Calculated properties

According to r²SCAN+rVV10, C₁₆H₁₂N₂S in P-1 has a distance to the convex hull of 233 meV/atom, an atomization energy per atom of 5.23 eV per atom and a density ρ of 1.41 g/cc.

At the r²SCAN level, ZnIrRh₃ in C2/m shows a Vzz at the Zn nucleus of 2.85 ×10²¹ V/m², a quadrupole asymmetry parameter for zinc of 0.35, a modulus of the zinc nuclear quadrupole coupling e²Qq/h of 8.42 MHz and a highest ν_NQR(Zn) of 2.47 MHz.

At the r²SCAN+rVV10 level, Ba₄As₂S in I-42d shows an ab-plane effective electron mass of 0.70 m0 and a c-axis electron effective mass of 0.54 m0.

At the r²SCAN level, RhTi₅Sb₂ in I4/mcm shows a calculated band gap with SOC of 0.00 eV.